Computed values

When MoSi (P4/nmm) is calculated with r²SCAN, the average interband contribution to Im(ε) in the 800–2500 nm range is 27.